Simulation summary

PET-MAD-S 1.6 (machine-learned potential) gives the tetragonal InCa4Sb(101) surface (P4/mmm) (4.3 Å film) a surface energy of 0.51 J m⁻².
DFT-PBEsol gives the (100) surface of MgBiS2Br (C2/m) (6.3 Å film) a surface energy of 0.48 J m⁻².
DFT-PBEsol predicts that the rhombohedral ZnZr2N(11-20) surface (R-3m) (9.8 Å film) has a surface energy of 1.97 J m⁻².
DFT (LDA) predicts that the rhombohedral InBiF6(11-20) surface (R-3) (11.7 Å film) (remark: doubtful: it includes the strain energy of another functional's geometry) has a surface energy of 0.74 J m⁻².
vdW-DF-cx predicts that the tetragonal InPd7(100) surface (I4/mmm) (3.9 Å film) (remark: doubtful: it includes the strain energy of another functional's geometry) has a surface energy of 1.96 J m⁻².
DFT (r2SCAN) predicts that the (100) surface of MgMnP (P4/nmm) (7.4 Å film) has a surface energy of 1.15 J m⁻².
PET-OMAD-S (machine-learned potential) predicts that the trigonal Hf2ScN3(10-10) surface (P-3m1) (11.0 Å film) has a surface energy of 3.25 J m⁻².
DFT-PBEsol predicts that the tetragonal TaCrC2(110) surface (P4/mmm) (6.5 Å film) has a surface energy of 1.63 J m⁻².